Computed values

1. C9H8BrNO2 (space group P-1), at 2 GPa: r²SCAN+D3(BJ) (remark: doubtful: the cell isn't fully relaxed) conduction-band effective mass 5.84 m_e